1. CCCHCO adsorbed on Ru(10-11): r2SCAN+rVV10//rev-vdW-DF2 (remark: the same calculation in rev-vdW-DF2 missed its lab check) formation energy (against CH4(g), H2O(g) and H2(g)) 4.64 eV
2. MoHCp adsorbed on Mo(321): RPBE//rev-vdW-DF2 (remark: the same calculation in rev-vdW-DF2 missed its lab check) formation energy (against Mo(s), CH4(g) and H2(g)) 5.23 eV